First-principles data

Q: What does PET-OMat-S (machine-learned potential) give for Mn2C [Pnnm, orthorhombic]?
A: The maximum phonon frequency at Γ (simulation cell) is 714.8 cm⁻¹.

Q: What does r²SCAN+rVV10 give for ordered Hf1.5Ti0.5Pd [P4mm, tetragonal]?
A: The N(E) within ~0.2 eV of EF is 0.618 states/eV per atom.

Q: What does HSE06+BSE give for Ba2Lu2O5 [P4/mmm, tetragonal] (pressure: 4 GPa)?
A: The refractive index n at 589 nm with electron-hole interaction is 2.069.

Q: What does hybrid DFT (HSE06) give for ordered MgSe0.5Te0.5 [R-3m, rhombohedral] ([1-100] axis strained uniaxially by +0.5%)?
A: The lowest zone-centre optic mode frequency (negative when imaginary) is 72.93 cm⁻¹.

Task: estimate the PET-OMat-S (machine-learned potential) result for MgSb2C2 [P-3m1, trigonal].
Answer: volume per atom 19 Å³ per atom

Q: What does GFN1-xTB (tight binding) give for ordered InAs0.25P0.75 [Cm, monoclinic]?
A: The bulk modulus is 64 GPa.

Task: estimate the DFT (r2SCAN) result for Li2TlI3 [P-4m2, tetragonal] (pressure: 4 GPa).
Answer: lowest zone-centre optic mode frequency (negative when imaginary) 24.30 cm⁻¹, mean electronic dielectric constant ε∞ 4.442, n_avg (long-wavelength limit, mean over directions) 2.108 and birefringence (ne − no) -0.083

Q: What does DFT-PBEsol give for LaScO3 [P21/m, monoclinic]?
A: The bulk modulus is 103 GPa.

Q: What does DFT (r2SCAN) give for SrZnGa [P63/mmc] (remark: without LO-TO splitting)?
A: The maximum zone-center phonon frequency (no LO-TO splitting) is 178 cm⁻¹.

Task: estimate the rVV10 result for CaO [P63mc, hexagonal].
Answer: lowest zone-centre optic mode frequency (negative when imaginary) 97.76 cm⁻¹

Task: estimate the PET-OMat-S (machine-learned potential) result for FeN4 [P-1].
Answer: lowest zone-centre optic mode frequency (negative when imaginary) 336.7 cm⁻¹

Task: estimate the rVV10 result for MgCu4Al [F-43m, cubic].
Answer: volume per atom 14 Å³ per atom

Task: estimate the DFT (LDA) result for GaAl6P7 [R3m, rhombohedral].
Answer: hole conductivity effective mass (directional harmonic mean) 0.344 m_0

Q: What does MACE-MPA-0 (machine-learned potential) give for SnHg2MgTe4 [I-4, tetragonal]?
A: The volume per atom is 39 Å³ per atom.

Task: estimate the DFT-PBEsol result for CdB2O4 [Cccm, orthorhombic] ([100] axis strained uniaxially by +1.6%).
Answer: strain energy 3.309 meV/atom and σ (uniaxial, tension positive) 7.091 GPa

Q: What does r²SCAN+rVV10 give for Y2Mn2CoRuGe4 [C222, orthorhombic]?
A: The formation energy from the elements is -0.7 eV/atom.

Q: What does DFT-PBEsol give for Pt8Pd3Au [C2/m, monoclinic]?
A: The crystallographic density Dx is 19.11 g cm⁻³, the mean distance to the closest neighbouring atom is 2.749 Å, the unit-cell parameter a is 7.822 Å, the unit-cell parameter b is 7.792 Å, the lattice constant c is 6.237 Å and the conventional-cell β is 108.3 deg.

Task: estimate the GFN1-xTB (tight binding) result for ordered Sn0.125Si0.875 [P-4m2, tetragonal] ((001) in-plane biaxial strain of +1%).
Answer: strain energy 1.599 meV/atom and ⟨σ∥⟩ (tension positive) 1.120 GPa

Task: estimate the hybrid DFT (HSE06) result for Cs2P2SO5 [Imm2, orthorhombic] ((001) in-plane biaxial strain of +1%).
Answer: calculated bandgap energy 5.6 eV

Task: estimate the DFT-PBEsol result for Nb3Mo3CuAl [R3, rhombohedral].
Answer: volume per atom 16 Å³ per atom

Q: What does DFT (r2SCAN) give for Sr2CaCo3Si6 [C2/m, monoclinic] (remark: without LO-TO splitting)?
A: The maximum zone-center phonon frequency (no LO-TO splitting) is 393 cm⁻¹.

Task: estimate the hybrid DFT (HSE06) result for Rb2CaThO4 [P2/m, monoclinic].
Answer: calculated lowest direct band-gap energy E_dir 4.718 eV

Task: estimate the PET-OMat-S (machine-learned potential) result for inverse Heusler Mn2FeGa [F-43m, cubic].
Answer: lowest zone-centre optic mode frequency (negative when imaginary) 198.7 cm⁻¹

Q: What does TM give for LiAg3HfSe4 [P-43m, cubic]?
A: The formation energy from the elements is -0.6 eV/atom.